DFT results

| Compound | Case | Theory | Remark | log₁₀ of the desorption rate coefficient in s⁻¹ at 200 °C | log₁₀ of the desorption rate coefficient in s⁻¹ at 300 °C | log₁₀ of the desorption rate coefficient in s⁻¹ at 400 °C |
|---|---|---|---|---|---|---|
| HF adsorbed on the Mo(111) surface | - | detailed balance with unit sticking on optB88-vdW//rev-vdW-DF2 | the same calculation in rev-vdW-DF2 missed its lab check on binding energies | 9.0 | 9.9 | 10.6 |
| H2O adsorbed on the Ru(10-11) surface | - | detailed balance with unit sticking on rev-vdW-DF2 | this method missed its lab check on binding energies | 8.6 | 9.6 | 10.3 |
| Si-terminated MoSi2(10-11) slab (hexagonal bulk structure) with SiI3OH adsorbed | - | detailed balance with unit sticking on r²SCAN+rVV10//rev-vdW-DF2 | the same calculation in rev-vdW-DF2 missed its lab check on binding energies | 9.9 | 11.3 | 12.2 |
| Al(Me-AMD)I2 adsorbed on Al/Co-terminated CoAl(110) | Me-amd: N,N'-dimethylacetamidinate | detailed balance with unit sticking on optB88-vdW//rev-vdW-DF2 | the same calculation in rev-vdW-DF2 missed its lab check on binding energies; an adsorbate has partly split | -16.7 | -10.6 | -6.4 |